First-principles data

At the DFT (LDA) level, LaGaN(100) (P4/nmm) shows a work function of 2.85 eV.